First-principles data

r2SCAN+rVV10 predicts that LiO4TiY (P-421m) has a net spin moment of 0.00 Bohr magnetons per atom.
r2SCAN+rVV10 gives ilmenite-type O3SbTl a net spin moment of 0.00 Bohr magnetons per atom.
r2SCAN gives TiNbPt8 (R-3m) a net spin moment of 0.00 Bohr magnetons per atom.
r2SCAN+D4 predicts that WO2Cl2 (Pmc21) has a net spin moment of 0.00 Bohr magnetons per atom.